Simulation summary

When TlAlSi2S6 in P1 is calculated with r2SCAN+rVV10, the computed VBM–CBM gap is 3.59 eV.

We ran r2SCAN+rVV10 on Na6BiH2Br in Fm-3m and found that its computed VBM–CBM gap is 1.75 eV.